Computed values

Compound, Space group, Theory, Density ρ [g/cc], ⟨d_NN⟩ [Å], Cell length a [Å], Lattice parameter c [Å], Average nearest-neighbor distance at the 10-coordinate V site [Å]
VSiGe, "P3212, No. 153", DFT-r2SCAN, 6.248, 2.526, 4.655, 6.443, 2.628